- Cs$_{3}$YBi$_{2}$Se$_{6}$ (space group No. 12): r2SCAN+rVV10 volume per atom 33.0 Å3/atom